- amorphous In-Ga-Zn-O (In:Ga:Zn = 2:3:1), hydroxyl's H at interstitial H (charge -1; with two electrons trapped on metals): HSE06 on r²SCAN geometries (remark: such values missed their lab check, which had only other elements; a learned potential made the glass; some sites may ionize in a larger cell; some sites aren't minima in HSE06; some sites include a lasting rearrangement of the glass; most sites are probably less stable than at charge +1) avg. absolute ²H QCC (C_Q, 4 sites, attached O bonded to 2 In + 1 Zn) 0.202 MHz, mean abs(C_Q) of ²H over 3 sites where the attached O is coordinated by 3 In 0.240 MHz, avg. absolute ²H QCC (C_Q, 7 sites, attached O bonded to 1 In + 1 Ga) 0.180 MHz, avg. absolute ²H QCC (C_Q, 3 sites, attached O bonded to 1 In + 1 Zn) 0.259 MHz
- amorphous In-Ga-Zn-O (In:Ga:Zn = 1:3:6), hydroxyl's H at an O vacancy holding two H (charge +2): r²SCAN (remark: such values missed their lab check, which had only other elements; a learned potential made the glass; some sites aren't minima in HSE06; some sites include a lasting rearrangement of the glass) avg. absolute ²H QCC (C_Q, 8 sites) 0.237 MHz, smallest absolute ²H quadrupole coupling constant C_Q among 8 sites 0.183 MHz, magnitude of the ²H NQCC C_Q, highest of 8 sites 0.286 MHz, spread (1 s.d.) in the absolute value of the nuclear quadrupole coupling constant C_Q of ²H among 8 sites 0.031 MHz
- amorphous InGaZnO4, H on metal at an O vacancy holding one H (charge -1; with two electrons trapped on metals): r²SCAN (remark: such values missed their lab check, which had only other elements; a learned potential made the glass; most sites may ionize in a larger cell; some sites aren't minima in HSE06; some sites include a lasting rearrangement of the glass; most sites are probably less stable than at charge +1) magnitude of the ²H quadrupole coupling constant C_Q (e²qQ/h), mean of 9 sites bonded to 2 In 0.063 MHz, mean magnitude of the nuclear quadrupole coupling constant C_Q of ²H over the 7 sites bonded to 1 In and 1 Ga 0.073 MHz, mean magnitude of the nuclear quadrupole coupling constant C_Q of ²H over the 13 sites bonded to 1 In and 1 Zn 0.057 MHz, magnitude of the ²H quadrupole coupling constant C_Q (e²qQ/h), mean of 7 sites bonded to 2 Zn 0.068 MHz
- amorphous oxide of Ga and Zn in the atomic ratio 2:1, H on metal at interstitial H (charge -1): LAK on r²SCAN geometries (remark: such values missed their lab check, which had only other elements; a learned potential made the glass; some sites include a lasting rearrangement of the glass; most sites probably have a lower form) mean magnitude of the nuclear quadrupole coupling constant C_Q of ²H over the 13 sites bonded to 1 Ga and 1 Zn 0.070 MHz, magnitude of the ²H quadrupole coupling constant C_Q (e²qQ/h), mean of 3 sites bonded to 2 Zn 0.066 MHz